PBE gives hexagonal tungsten carbide (P-6m2, No. 187) (remark: without LO-TO splitting) a maximum zone-center phonon frequency (no LO-TO splitting) of 603 1/cm.